DFT results

titanite-type CaGe2O5 (space group C2/c), Bi substituting for Ge (4-fold site), 1 in 8 by PBEsol (remark: doubtful: the moment doesn't fit the electron count, so bands are partly filled on this k-mesh) -> net spin moment of the cell 0.778 μB, largest spin moment on one atom 0.148 μB